DFT results

AlI3/CoAl(110) adsorption system (Al/Co-terminated, 6.6 CO/nm² preadsorbed), 0.91 nm² cell; r2SCAN+rVV10//rev-vdW-DF2 (remark: the same calculation in rev-vdW-DF2 missed its lab check on clean surfaces; the slab's lower magnetic state isn't used); adsorption energy (negative if bound): -1.69 eV
CC(CF3)O on Rh(100); rev-vdW-DF2; shortest bond from adsorbate C to surface Rh: 1.98 Å; shortest bond from adsorbate O to surface Rh: 2.10 Å; longest C-C bond length within the adsorbate: 1.53 Å; C-O bond length within the adsorbate: 1.31 Å; C-F bond length within the adsorbate: 1.35 Å
single fluorine solute atom on a substitutional site 4.4 Å below the (10-11) surface of ruthenium; BEEF-vdW on rescaled rev-vdW-DF2 geometries (remark: the same calculation in rev-vdW-DF2 missed its lab check on pure metals); substitution energy (F taken from gaseous HF minus ½ H2, Ru returned to solid Ru): 4.38 eV
a-In-Zn-O (cation ratio In:Zn = 2:1), In atom (bonded to 6 O; 3.74 Å from the defect) at two interstitial H from a split H2 (charge 0; as one H on metal and a hydroxyl; the metals nearest to either H are Zn at 1.6 Å, Zn at 2.4 Å, In at 2.5 Å, Zn at 2.6 Å and In at 2.7 Å); HSE06 on r2SCAN geometries (remark: such values missed their lab check, which had only other elements; a learned potential made the glass); quadrupole coupling C_Q of ¹¹⁵In: 156 MHz
amorphous Ga2O3, one Ne atom, at one cell's bottleneck, in a ring of 4 Ga and 4 O atoms, centred 1.59 Å from the nearest atom of the undisturbed glass, closest contact Ne to O 2.20 Å; r2SCAN+rVV10 (remark: a learned potential made the glass); length of the hop over the barrier: 3.3 Å; largest net move of an atom of the glass in the hop over the barrier: 0.3 Å; barrier of that single hop from its shallower side (at coarser settings): 1.24 eV; barrier of that single hop from its deeper side (at coarser settings): 1.35 eV
wurtzite gallium nitride (space group P63mc, No. 186), Mn–vacancy complex (MnGa–VGa), charge -2, spin 3/2, about Cs symmetry; DD-PBE0 on HSE06 geometries (remark: may be spin-contaminated); net spin on all the Ga atoms: 0.10 electrons; net spin on all the Mn atoms: 3.09 electrons; net spin on all the N atoms: -0.19 electrons
SiH3N(CH3)2* dissociation to N(CH3)2* and SiH3* on the Si-terminated TaSi2(10-12) surface at a precoverage of 15.7 F nm⁻², 1.53 nm² cell; harmonic transition-state theory on r2SCAN+rVV10//rev-vdW-DF2 (remark: the same calculation in rev-vdW-DF2 missed its lab check on clean surfaces' barriers; the surface itself rearranges; the layer rearranges into a lower form than its reference; it may split as it lands; the layer has a lower arrangement that the search missed; the barrier may be too high, as the path starts above the reactants' lowest state; counts from the reactant's rearranged layer; the top may be too high, as its layer is in a higher form than the reactant's; the search may have missed a lower arrangement of the layer; may include a further rebuilding of the surface; only an estimate, as no saddle converged; may be too fast, as any rise to the separated fragments isn't counted); log10 of the forward rate constant in s⁻¹ (200 °C): -9.5; log10 of the forward rate constant in s⁻¹ (300 °C): -5.9; log10 of the forward rate constant in s⁻¹ (400 °C): -3.3
zincblende gallium arsenide, N–Se complex (NAs–SeAs), charge +1, atom: N with 4 Ga at 2.03 to 2.09 Å, part of the defect; PBEsol ΔSCF on r2SCAN geometries (remark: such values missed their lab check; one k-point can split like atoms by about 0.3 eV; less sure, as charge may have moved towards the hole); core-level N 1s binding-energy shift (relative to N on As's site at charge 0): 0.27 eV
bare (110)-oriented tungsten surface, C atom (bonded to 3 H and C) of intact adsorbed Pt(MeCp)Me3, coverage 0.88 per nm²; PBEsol ΔSCF on r2SCAN+rVV10 geometries (remark: not checked against measurements; partly dissociated, with a bond stretched by over 18%; at best metastable, as a reacted form is lower); core-level C 1s binding-energy shift (relative to C bonded to 3 H and C in gaseous Pt(MeCp)Me3, after adding the adsorbate-free surface's work function): -1.09 eV
the gas-phase dissociation SeCl(NEt2)⁺ → Se(NEt2) + Cl⁺; ωB97M-V//ωB97X-D3(BJ) (remark: not checked against measurements; the ion is at best metastable); dissociation energy at 0 K: 7.58 eV
monoclinic HfO2 (space group P21/c), In on Hf's site next to interstitial Li, in its lowest form at each charge; DD-r2SCAN (remark: not checked against measurements); relaxation volume (charge 0): 5.4 Å³; slope of the formation energy with tensile biaxial strain in the (001) plane (charge 0): -71 meV/%; slope of the formation energy with tensile strain under uniaxial stress along [100] (charge 0): -56 meV/%
diamond-cubic Ge (space group Fd-3m), In on Ge's site next to a vacancy of Ge, net spin 1 μB at charge -2 and 0 μB at charge -3; HISS (remark: it has rearranged away from the named sites; such values missed their lab check); relaxation energy (charge -2, from the geometry of charge -3): 0.03 eV; Huang Rhys factor (charge -2, from the geometry of charge -3): 1.6; effective phonon energy (charge -2, along the -2/-3 configuration coordinate): 18 meV; relaxation energy (charge -3, from the geometry of charge -2): 0.03 eV; Huang Rhys factor (charge -3, from the geometry of charge -2): 1.6; effective phonon energy (charge -3, along the -2/-3 configuration coordinate): 19 meV